Simulation summary

formula, space group, system, functional, remark, result
monoclinic scandium iron silicide (Sc₂FeSi₂), "C2/m, no. 12", "(010)-oriented surface, thickness t = 5.9 Å", HSE06 hybrid DFT, -, computed band gap 0.0 eV
cubic ordered Mg₀.₇₅Cd₀.₂₅IrRhAl, "P4̄3m, no. 215", -, LAK, doubtful: it includes the strain energy of another functional's geometry, energy of mixing from MgIrRhAl and CdIrRhAl in the F-43m structure 5.124 meV/atom
Al4GaP2As3, Cm, -, PET-OMAD-S+D3(BJ) (machine-learned potential), -, longitudinal speed of sound in a polycrystal 5.972 km/s; transverse speed of sound in a polycrystal 3.267 km/s; elastic Debye temperature 391.7 K
VNbO4, P-421m, "(100) surface, 7.0 Å film", r2SCAN meta-GGA, -, surface energy 1.3 J/m2
tetragonal Nb₂Co intermetallic, "I4/mcm, no. 140", "(101)-oriented surface, thickness t = 5.7 Å", DFT (PBEsol), -, work function 4.2 eV
orthorhombic Cu₃ZnAl₂ intermetallic, "Imma, no. 74", "neutral zinc-on-copper antisite defect (14-fold site), 24-atom supercell, referenced to the pure elements", r2SCAN meta-GGA, -, formation energy 0.9 eV
orthorhombic LaPt₃Al₂ intermetallic, "Cmcm, no. 63", "(110)-oriented surface, thickness t = 19.0 Å", SCAN+rVV10, -, density of states within about 0.2 eV of the Fermi level 0.461 states/eV per atom
orthorhombic TaRh₃Co₃Al intermetallic, "Amm2, no. 38", -, SOGGA11, -, density of states within about 0.4 eV of the Fermi level 1.182 states/eV per atom
cubic Sc₂IrAl intermetallic, "Fm3̄m, no. 225", "neutral vacant scandium site, 32-atom supercell, referenced to the pure elements", r2SCAN meta-GGA, -, formation energy 0.9 eV
AuBiSbF12, P1, -, r²SCAN+D3(BJ), -, density 5.781 g/cm³; mean distance to the nearest neighbour 1.965 Å; lattice constant a 5.031 Å; lattice constant b 5.426 Å; lattice constant c 8.687 Å; mean distance from Sb to its 6 nearest neighbours 1.910 Å
triclinic tin germanide (SnGe₅), "P1, no. 1", "neutral vacant germanium site (site 5 of 10), 36-atom cell, Ge-rich growth conditions", HSE06 hybrid DFT, doubtful: it includes the strain energy of another functional's geometry, formation energy 2.6 eV
tetragonal La₈PtPd₅ intermetallic, "I4̄, no. 82", "substitutional lithium impurity at the palladium site (site 1 of 2), 1 out of 10", HSE06 hybrid DFT, -, density of states within about 0.4 eV of the Fermi level 0.783 states/eV per atom
monoclinic Ge₇SSe₂Te₄, "Cm, no. 8", "neutral vacant germanium site (site 4 of 7), 42 atoms/cell", r2SCAN meta-GGA, -, mean outward shift of the defect site's first shell of neighbours 0.062 Å; largest shift of a host atom 0.559 Å
hexagonal Sc₂CS (112̄0) surface, "P6₃/mmc, no. 194", thickness t = 8.5 Å, r²SCAN+rVV10, -, ionization potential 4.2 eV
tetragonal NaAgGaAlO₄, "I4̄, no. 82", -, DFT (PBEsol), doubtful, hole mass (harmonic mean over directions) 2.426 m_e
monoclinic ZrSnS₂Se₂, "Cm, no. 8", "two-dimensional crystal, 1-layer", DFT-LDA, -, density of states within about 0.2 eV of the Fermi level 0.162 states/eV per atom
monoclinic scandium nitride (Sc₆N₅), "C2/m, no. 12", -, SevenNet-l3i5 (machine-learned potential), -, formation energy -1.8 eV/atom
rhombohedral calcium lanthanum iron oxide (CaLaFe₂O₆), "R32, no. 155", -, HSEsol, -, largest spin moment on one atom 3.896 μB
tetragonal Ag₃Cu₄ intermetallic, "I4/mmm, no. 139", "(100)-oriented surface, thickness t = 5.7 Å", DFT-LDA, -, density of states within about 0.2 eV of the Fermi level 0.299 states/eV per atom
tetragonal ordered W₀.₇₅Mo₀.₂₅GeSi, "P4mm, no. 99", -, DFT (PBEsol), -, density of states within about 0.4 eV of the Fermi level 0.203 states/eV per atom
La5Si2Te, Fmmm, "neutral La vacancy (site 2 of 3), 32-atom cell, from the pure elements", PET-MAD-S 1.6 (machine-learned potential), doubtful: this method may have relaxed the cell to another structure than the given one, formation energy 1.8 eV
monoclinic ordered Hf₀.₅Ti₀.₅Te₂, "P2/m, no. 10", "two-dimensional crystal, 3-layer", HSE06+D3(BJ), -, density of states within about 0.2 eV of the Fermi level 0.184 states/eV per atom
cubic NbCoNiAl intermetallic, "F4̄3m, no. 216", "(110)-oriented surface, thickness t = 6.3 Å", DFT (PBEsol), -, density of states within about 0.2 eV of the Fermi level 0.744 states/eV per atom; largest spin moment on one atom 0.000 μB
BaCoTaO5, C2/c, "(010) surface, 9.5 Å film", DFT (PBEsol), -, magnetic moment 0.5 μB/atom